Crystal  Space group  Case  Functional  Remark  Net spin on the atom (in its Voronoi cell) [electrons]
monoclinic ZrO2  -  substitutional N impurity at the O site neighboring a substitutional Sc impurity at the Zr site (NO–ScZr), charge -1, spin 1/2, on the O site with 4 Zr at a mean 2.21 Å, about C1 symmetry, nucleus: Zr with 6 O at 2.09 to 2.25 Å and 1 N at 2.21 Å, 2.21 Å from the atom with the most spin  r2SCAN on HSE06 geometries  this charge is never the stable one  -0.010
monoclinic HfO2  P21/c, #14  substitutional Al impurity at the Hf site neighboring a substitutional S impurity at the O site (AlHf–SO), charge 0, spin 1/2, on the O site with 3 Hf at a mean 2.08 Å, about C1 symmetry, nucleus: Hf with 7 O at 2.04 to 2.27 Å, 3.53 Å from the atom with the most spin  DD-PBE0 on HSE06 geometries  this charge is never the stable one  -0.002